DFT results

Formula & System & Functional & Enthalpy of mixing from the two-dimensional end members W$_2$MoS$_4$Se$_2$ and W$_2$MoTe$_4$Se$_2$ of the same structure type [meV atom⁻¹] \\
\hline
W$_2$MoTeS$_3$Se$_2$ & nanosheet & PET-MAD-S 1.6+D3(BJ) (machine-learned potential) & -1.754 \\